beta-silicon carbide, As-for-Si substitution (As_Si), charge +1, no free-carrier scattering by HSE06 (partly with r2SCAN force constants) + T-matrix and Boltzmann transport (remark: the same calculation in r2SCAN missed its lab check on dopants that give free carriers; the defect's scattering is probably a little low; may not be converged in the phonon mesh) -> 300 K lattice thermal conductivity at a defect density of 1E17 cm-3 540 W/m·K, phonon thermal conductivity at 300 K and a defect density of 1 × 10¹⁸ cm⁻³ 529 W/m·K, lattice thermal conductivity at 300 K for a defect concentration of 1 × 10¹⁹ cm⁻³ 457 W/m·K, phononic thermal conductivity at 300 K with 1 × 10²⁰ defects per cubic centimeter 275 W/m·K, lattice thermal conductivity κ_L (300 K, 1e21 defects/cm³) 118 W/m·K